At the r2SCAN+rVV10 level, ordered NbS$_{0.5}$Se$_{0.5}$Te (space group P3m1, trigonal) shows a formation enthalpy of -0.79 eV per atom.
At the HSE06 level, NbIrSi (space group Pnma) shows a DOS near E$_F$ (about ±0.4 eV) of 0.207 states/eV per atom, a G$_{VRH}$ of 143.7 GPa, an E$_{VRH}$ of 366.9 GPa, a Hill-averaged Poisson ratio of 0.276, a longitudinal sound velocity v$_l$ (polycrystalline) of 6.262 km s⁻¹ and a shear sound speed (polycrystalline) of 3.482 km s⁻¹.
At the PBEsol level, CsLaSn2O6 (space group P4/mmm) (-1.5% uniaxial strain along [001], other dimensions held) shows a m$_e$* of 0.19 m_0.
At the LDA level, ordered Hf$_{0.5}$Ti$_{0.5}$ZrNiSi$_3$ (space group Cm, monoclinic) shows a DOS near E$_F$ (about ±0.4 eV) of 0.618 states/eV per atom.